## NiO₂ (P6₃mc), nanosheet, 2 layers thick
DFT (LDA) results
VBM depth below vacuum: 8.22 eV

## lithium azide (LiN3) (C2/m), (010) surface, 11.5 Å film
DFT (r2SCAN) results
VBM depth below vacuum: 6.04 eV

## Ca₂MnBr₆, neutral Ca vacancy defect (VCa) in a sheet, 27 atoms per supercell
HSE12s results
remark: doubtful
VBM depth below vacuum: 7.91 eV

## Cd₂HgZn₂Se₅(112̄0) surface (R3m), thickness t = 4.2 Å
HISS results
VBM depth below vacuum: 6.56 eV